{"compound": "electron-induced dipolar dissociation of gaseous Sn(GeH3)Cl3 into Cl⁻ and Sn(GeH3)Cl2⁺", "method": "B2GP-PLYP-D3(BJ)//ωB97X-D3(BJ)", "remark": "not checked against measurements", "minimum energy thermochemically required for the reaction at 0 K [eV]": 7.62}
{"compound": "gas-phase dissociative electron attachment e⁻ + ZnMe2(NH3) → ZnMe(NH3)⁻ (as loosely held pieces) + CH3", "method": "r²SCAN-D4//ωB97X-D3(BJ)", "remark": "not checked against measurements", "minimum energy thermochemically required for the reaction at 0 K [eV]": 2.28}
{"compound": "gas-phase ion-pair formation e⁻ + ZnEt(iPr) → Zn(iPr)⁺ + C2H5⁻ + e⁻", "method": "ωB97M-V//ωB97X-D3(BJ)", "remark": "not checked against measurements", "minimum energy thermochemically required for the reaction at 0 K [eV]": 9.74}
{"compound": "gas-phase dissociative ionization e⁻ + SiH2Me → SiH2⁺ + CH3 + 2 e⁻", "method": "B2GP-PLYP-D3(BJ)//ωB97X-D3(BJ)", "remark": "not checked against measurements", "minimum energy thermochemically required for the reaction at 0 K [eV]": 11.68}
{"compound": "gas-phase dissociative electron attachment e⁻ + Ir(hfac)(CO)2 → Ir(CO)2 + hfac⁻", "system": "hfac: hexafluoroacetylacetonato", "method": "r²SCAN-D4//ωB97X-D3(BJ)", "remark": "not checked against measurements", "minimum energy thermochemically required for the reaction at 0 K [eV]": 0.84}
{"compound": "gas-phase dissociative electron attachment e⁻ + Sc(MeCp)2 → Sc(MeCp) + MeCp⁻", "method": "B2GP-PLYP-D3(BJ)//ωB97X-D3(BJ)", "remark": "not checked against measurements", "minimum energy thermochemically required for the reaction at 0 K [eV]": 2.94}
{"compound": "gas-phase reaction e + SnHF2 → SnF2 + H⁺ + 2e", "method": "CCSD(T)//ωB97X-D3(BJ)", "remark": "not checked against measurements", "minimum energy thermochemically required for the reaction at 0 K [eV]": 14.38}
{"compound": "the gas-phase dissociative ionization e⁻ + Ti(NH2) → Ti + NH2⁺ + 2 e⁻", "method": "r²SCAN-D4//ωB97X-D3(BJ)", "remark": "not checked against measurements; a ground state's spin is unsure", "minimum energy thermochemically required for the reaction at 0 K [eV]": 15.08}
{"compound": "reaction Sn(NCO)4(g) + e⁻ → Sn(NCO)3⁻(g) + NCO(g)", "method": "PBE0-D3(BJ)//ωB97X-D3(BJ)", "remark": "not checked against measurements", "minimum energy thermochemically required for the reaction at 0 K [eV]": -0.78}
{"compound": "gas-phase dissociative ionization e⁻ + SnH(OMe)3 → SnH(OMe)2⁺ + OCH3 + 2 e⁻", "method": "PBE0-D3(BJ)//ωB97X-D3(BJ)", "remark": "not checked against measurements", "minimum energy thermochemically required for the reaction at 0 K [eV]": 10.40}
{"compound": "the gas-phase dissociative electron attachment e⁻ + SbHBr → SbBr + H⁻", "method": "r²SCAN-D4//ωB97X-D3(BJ)", "remark": "not checked against measurements", "minimum energy thermochemically required for the reaction at 0 K [eV]": 1.79}
{"compound": "dissociative electron attachment to gas-phase P(SH) giving SH⁻ and P", "method": "ωB97M-V//ωB97X-D3(BJ)", "remark": "not checked against measurements; a ground state's spin is unsure", "minimum energy thermochemically required for the reaction at 0 K [eV]": 0.52}
{"compound": "gas-phase dissociative ionization e⁻ + CH3C≡CH → C2H⁺ + CH3 + 2 e⁻", "system": "parent molecule: propyne", "method": "B2GP-PLYP-D3(BJ)//ωB97X-D3(BJ)", "remark": "this method's mean absolute error is over its lab check's limit", "minimum energy thermochemically required for the reaction at 0 K [eV]": 16.97}
{"compound": "gas-phase dissociative ionization e⁻ + BCl(OtBu) → B(OtBu)⁺ (as loosely held pieces) + Cl + 2 e⁻", "method": "ωB97M-V//ωB97X-D3(BJ)", "remark": "not checked against measurements", "minimum energy thermochemically required for the reaction at 0 K [eV]": 11.25}
{"compound": "the gas-phase dissociative electron attachment e⁻ + SiHFCl2 → SiFCl2⁻ + H", "method": "CCSD(T)//ωB97X-D3(BJ)", "remark": "not checked against measurements", "minimum energy thermochemically required for the reaction at 0 K [eV]": 1.26}
{"compound": "gas-phase EI fragmentation pathway SiCl3(NiPr2) + e⁻ → [SiCl3]⁺ + NiPr2 + 2e⁻", "method": "PBE0-D3(BJ)//ωB97X-D3(BJ)", "remark": "not checked against measurements", "minimum energy thermochemically required for the reaction at 0 K [eV]": 11.85}
{"compound": "gas-phase dissociative ionization e⁻ + Hdmap → (CH3)2NCH2CHCH3⁺ (rearranged) + OH + 2 e⁻", "system": "parent molecule: 1-dimethylamino-2-propanol", "method": "ωB97M-V//ωB97X-D3(BJ)", "minimum energy thermochemically required for the reaction at 0 K [eV]": 8.90}
{"compound": "the gas-phase dissociative electron attachment e⁻ + GeH2(NHMe2) → GeH(NHMe2)⁻ (as loosely held pieces) + H", "method": "CCSD(T)//ωB97X-D3(BJ)", "remark": "not checked against measurements", "minimum energy thermochemically required for the reaction at 0 K [eV]": 2.68}
{"compound": "the gas-phase dissociative electron attachment e⁻ + InMe(NEtMe) → In(NEtMe) + CH3⁻", "method": "PBE0-D3(BJ)//ωB97X-D3(BJ)", "remark": "not checked against measurements", "minimum energy thermochemically required for the reaction at 0 K [eV]": 0.87}
{"compound": "F-atom loss on electron ionization of gaseous SiHFBrI (products: SiHBrI⁺ + F + 2 e⁻)", "method": "CCSD(T)//ωB97X-D3(BJ)", "remark": "not checked against measurements", "minimum energy thermochemically required for the reaction at 0 K [eV]": 13.91}
{"compound": "gas-phase negative ion formation via e⁻ + GeHCl → GeCl⁻ + H", "method": "PBE0-D3(BJ)//ωB97X-D3(BJ)", "remark": "not checked against measurements", "minimum energy thermochemically required for the reaction at 0 K [eV]": 1.35}
{"compound": "gas-phase dissociative ionization e⁻ + GaH(OEt) → Ga(OEt)⁺ + H + 2 e⁻", "method": "B2GP-PLYP-D3(BJ)//ωB97X-D3(BJ)", "remark": "not checked against measurements", "minimum energy thermochemically required for the reaction at 0 K [eV]": 9.96}
{"compound": "gas-phase ion-pair formation e⁻ + GaMe2(AsH3) → GaMe(AsH3)⁺ + CH3⁻ + e⁻", "method": "CCSD(T)//ωB97X-D3(BJ)", "remark": "not checked against measurements", "minimum energy thermochemically required for the reaction at 0 K [eV]": 8.56}
{"compound": "gas-phase dissociative electron attachment e⁻ + CF2=C=CF2 → C3F3 + F⁻", "system": "parent molecule: tetrafluoroallene", "method": "r²SCAN-D4//ωB97X-D3(BJ)", "remark": "not checked against measurements", "minimum energy thermochemically required for the reaction at 0 K [eV]": 1.65}
{"compound": "the gas-phase dissociative electron attachment e⁻ + Si(CF3)F → Si(CF3) + F⁻", "method": "r²SCAN-D4//ωB97X-D3(BJ)", "remark": "not checked against measurements", "minimum energy thermochemically required for the reaction at 0 K [eV]": 2.86}
{"compound": "the gas-phase dissociative electron attachment e⁻ + TaClBr → TaBr + Cl⁻", "method": "ωB97M-V//ωB97X-D3(BJ)", "remark": "not checked against measurements; includes a large, rough spin-orbit shift; a ground state's spin is unsure", "minimum energy thermochemically required for the reaction at 0 K [eV]": 1.37}
{"compound": "the gas-phase dissociative ionization e⁻ + MoCp(CO) → MoCp + CO⁺ + 2 e⁻", "method": "B2GP-PLYP-D3(BJ)//ωB97X-D3(BJ)", "remark": "not checked against measurements; a ground state's spin is unsure; spin-contaminated", "minimum energy thermochemically required for the reaction at 0 K [eV]": 16.54}
{"compound": "gas-phase dissociative electron attachment e⁻ + BMe2(SMe) → BMe(SMe) + CH3⁻", "method": "r²SCAN-D4//ωB97X-D3(BJ)", "remark": "not checked against measurements", "minimum energy thermochemically required for the reaction at 0 K [eV]": 4.09}
{"compound": "gas-phase dissociative ionization e⁻ + ZnMe(OMe) → ZnMe + OCH3⁺ (rearranged) + 2 e⁻", "method": "r²SCAN-D4//ωB97X-D3(BJ)", "remark": "not checked against measurements", "minimum energy thermochemically required for the reaction at 0 K [eV]": 10.95}
{"compound": "the gas-phase dissociative ionization e⁻ + HNEt2 → CH3CH2NHCH2CH2 + H⁺ + 2 e⁻", "system": "parent molecule: diethylamine", "method": "PBE0-D3(BJ)//ωB97X-D3(BJ)", "minimum energy thermochemically required for the reaction at 0 K [eV]": 17.79}
{"compound": "the gas-phase dissociative ionization e⁻ + GaCl3(py) → GaCl2(py)⁺ + Cl + 2 e⁻", "system": "py: pyridine", "method": "B2GP-PLYP-D3(BJ)//ωB97X-D3(BJ)", "remark": "not checked against measurements", "minimum energy thermochemically required for the reaction at 0 K [eV]": 10.49}
{"compound": "gas-phase dissociative electron attachment e⁻ + VMe2 → VMe⁻ + CH3", "method": "B2GP-PLYP-D3(BJ)//ωB97X-D3(BJ)", "remark": "not checked against measurements", "minimum energy thermochemically required for the reaction at 0 K [eV]": 1.78}